L12 Cu3Au (space group Pm-3m); DFT (r2SCAN); heat of formation -0.04 eV atom⁻¹; vs expt.: formation enthalpy = -26.8 kJ/mol, or -0.0694 eV/atom (L12)
α-Zn$_2$BaAs$_2$, (2 0 1) surface plane; DFT (r2SCAN); surface energy 0.65 J/m2
MoZn7 (space group Fm-3m), interstitial S; DFT (r2SCAN) (remark: sensitive to the k-mesh, with the framework broken); single-atom sulfur binding energy in the host -1.30 eV
cubic ordered InSb$_{0.25}$As$_{0.75}$ (space group No. 215), interstitial N atom; r2SCAN+rVV10, against HSE06's band edges; donor CTL below the CB minimum 0.18 eV; ionization energy of the deepest defect level, measured from the nearer band edge 0.02 eV
trigonal Co$_6$Mn$_5$Ge (space group No. 164); DFT (r2SCAN); density 8.46 g/cc; ΔE vs. competing phases 46 meV per atom; cohesive energy per atom 4.20 eV atom⁻¹; DOS at E$_F$ 0.56 per eV per atom
orthorhombic Al$_{10}$Fe$_2$U (space group No. 63), (1 1 0) surface plane; DFT (r2SCAN); surface energy 1.55 J/m2
Na2CdTe2 (space group Ibam); r2SCAN+rVV10; density 4.48 g/cc; ΔE vs. competing phases 27 meV per atom; cohesive energy per atom 2.58 eV atom⁻¹
rhombohedral NbZrC$_2$ (space group No. 166); DFT (r2SCAN); γ (most stable face and termination) 1.61 J/m2; work function of the most stable termination of the lowest-energy surface 3.46 eV
tetragonal V$_4$SiSb$_2$ (space group No. 140); DFT (r2SCAN); heat of formation -0.40 eV atom⁻¹
tetragonal ordered Mg$_{0.8}$Zn$_{0.2}$O (space group No. 87); G₀W₀@r2SCAN, before the exciton; one-shot GW bandgap before subtracting the exciton binding energy 6.30 eV
orthorhombic Rh$_3$Ni$_3$Ta$_2$ (space group No. 47); DFT (r2SCAN); volume per atom 13.3 Å³ per atom
AlTi3N4 (space group Pm-3m), dilute H solute; DFT (r2SCAN); solution energy of H on the N site -0.60 eV; solution energy of H on the N site at saturation -0.22 eV; H_N defect relaxation volume ΔV$_{rel}$ -1.0 Å^3
triclinic Sn$_2$Hg$_3$Ag$_4$Se$_9$ (space group No. 1), (0 1 0) surface plane; DFT (r2SCAN); surface energy 0.24 J/m2
monoclinic Ta$_8$SrCs$_{15}$I$_{48}$ (space group No. 5); hybrid DFT (HSE06); calculated energy band gap 0.00 eV
trigonal Hf$_2$CaN$_3$ (space group No. 164); DFT (r2SCAN); volume per atom 12.5 Å³ per atom
monoclinic PdSO$_3$ (space group No. 11); G0W0 with spin-orbit coupling; calculated energy band gap 2.87 eV